Computed values

| Compound | Symmetry | Theory | Heat of formation [eV per atom] |
|---|---|---|---|
| ClCsK | R3m, rhombohedral | vdW-DF3-opt2 | -1.36 |
| B₅Cr₂ | P3̄m1, trigonal | r2SCAN | -0.28 |
| B₄Be₂GeO₂₈Si₅Sr₈ | P1, triclinic | r2SCAN | -3.05 |
| Hg₂O₅Re | P1̄, triclinic | r2SCAN | -1.17 |
| LaO₉V₃ | P2₁/m, monoclinic | r2SCAN | -2.84 |
| Ru₂ScY₂ | C2/c, monoclinic | PBEsol | -0.34 |
| CaCo₂O₄ | P2/m, monoclinic | r2SCAN | -1.87 |
| AlKLaNbO₆ | F4̄3m, cubic | r2SCAN | -3.14 |